First-principles data

We ran DFT-HSE06 on La2AgZn3 (Cm, #8) and found that its V/N is 23 Å^3/atom.
We ran SevenNet-0 (machine-learned potential) on LaIrIn3 (I4mm, #107) and found that its lowest zone-center optical phonon frequency (negative if imaginary) is -27.68 cm⁻¹.
We ran DFT-PBEsol on CuCdZnO3 (P-3m1, #164) (remark: without LO-TO splitting) and found that its highest-frequency Γ mode without LO–TO splitting is 455 cm⁻¹.
When Pb4SeS2Te (Cmmm) is calculated with DFT-HSE06, the V/N is 29 Å^3/atom.
We ran r2SCAN+rVV10 on HfWSSe3 (P3m1) and found that its V/N is 22 Å^3/atom.
We ran DFT-PBEsol on Cd2ThS4 (Cmmm, #65) and found that its V/N is 23 Å^3/atom.
When CdGaAsS (R3m) is calculated with DFT-PBEsol, the Debye temperature ΘD from the average sound velocity is 278.3 K.
We ran HSE12s on Na2In3Br5 (C2/m, #12) and found that its calculated bandgap is 2.4 eV.
When TaRu2Si (P4/mmm, #123) is calculated with RPA@r2SCAN, the E_f is -0.5 eV per atom.
We ran DFT-PBEsol on InAl4P4As (R3m, #160) and found that its polycrystalline transverse sound velocity is 3.583 km/s and its Debye temperature ΘD from the average sound velocity is 425.1 K.
When BaYPd2P2 (P-3m1, #164) is calculated with DFT-PBEsol, the V/N is 21 Å^3/atom.
We ran rVV10 on As2Se2IBr (Pm) and found that its maximum zone-centre phonon frequency ω_max of the modelled cell is 230.3 cm⁻¹ and its energy relative to the composition-weighted average of AsSeBr and AsSeI in their P21/m forms is 0.895 meV/atom.
We ran DFT-r2SCAN on Sr3Ca2ZnN3Cl3 (Cm) and found that its Debye temperature ΘD from the average sound velocity is 362.8 K.
We ran HSE12s on VPb2I6 (C2/m, #12) and found that its net magnetic moment μ is 0.3 μ_B/atom.
When Na2TlBiIBr5 (P1) is calculated with DFT-PBEsol, the longitudinal acoustic velocity (polycrystalline average) is 2.155 km/s, the polycrystalline transverse sound velocity is 1.012 km/s and the Debye temperature ΘD from the average sound velocity is 104.1 K.
When PbNb2O6 (C2/m, #12) is calculated with PBEsol+U, the hole eff. mass (directional harmonic avg.) is 0.699 m0.